Computed values

PBEsol predicts that Zn_4/θ-TaN(0001)-Ta (clean surface, Ta-terminated) (most stable of the structures adsorbed flat) has a minimum Zn–Zn distance within the cluster of 2.82 Å, a closest contact with a surface Ta atom of 2.54 Å, a Bader charge transfer from the cluster to the support (positive when the cluster loses electrons) of -0.82 e, a net Hirshfeld spin moment of the cluster of 0.0 μ_B and a cluster–substrate binding energy excluding the relaxation of the detached cluster (positive = bound) of 7.78 eV.
r2SCAN+rVV10 predicts that 2-atom zinc cluster on the (111) surface of aluminum (most stable 3D or vertical isomer) has a minimum Zn–Zn distance within the cluster of 2.49 Å, a closest contact with a surface Al atom of 2.55 Å, a net Hirshfeld spin moment of the cluster of 0.0 μ_B and a cluster–substrate binding energy excluding the relaxation of the detached cluster (positive = bound) of 1.57 eV.
r2SCAN+rVV10 predicts that Zn_4 on β-Si$_3$N$_4$(10$\bar{1}$0) (4.5 NH$_2$ nm⁻² and 4.5 NH nm⁻²) (most stable 3D or vertical isomer) (remark: may include a change of the surface itself) has a minimum Zn–Zn distance within the cluster of 2.48 Å, a closest contact with a surface N atom of 2.18 Å, a Bader charge transfer from the cluster to the support (positive when the cluster loses electrons) of -0.05 e, a net Hirshfeld spin moment of the cluster of 0.0 μ_B and a cluster–substrate binding energy excluding the relaxation of the detached cluster (positive = bound) of 1.36 eV.
r2SCAN+rVV10 predicts that Zn_4 cluster on the clean TaC(100) surface (most stable of the structures adsorbed flat) has a minimum Zn–Zn distance within the cluster of 2.56 Å, a closest contact with a surface C atom of 2.10 Å, a Bader charge transfer from the cluster to the support (positive when the cluster loses electrons) of 0.26 e, a net Hirshfeld spin moment of the cluster of 0.0 μ_B and a cluster–substrate binding energy excluding the relaxation of the detached cluster (positive = bound) of 5.15 eV.